Simulation summary

With r2SCAN, we obtain for InP [F-43m, #216] ((001)[110] shear loading, all other σ_ij = 0) a smallest indium–phosphorus separation at maximum stress between atoms that were neighbours at zero strain of 2.48 Å and a longest In-P distance at maximum stress among pairs that are neighbours in the undeformed lattice of 2.79 Å.